r2SCAN+rVV10 gives a 6-atom Nb cluster on the bare GaN(10-10) surface (lowest in energy among the flat-lying isomers) (remark: the program warned about an electronic state; the flat form isn't level) a minimum intra-cluster Nb-Nb bond length of 2.32 Å, a shortest adsorbate–N(surface) distance of 1.92 Å, a total Bader charge of the cluster of 2.70 e, a Hirshfeld-partitioned net spin moment on the supported cluster of 1.9 Bohr magnetons and a cluster adhesion energy referenced to the unrelaxed gas-phase cluster in its supported shape (positive means bound) of 15.11 eV.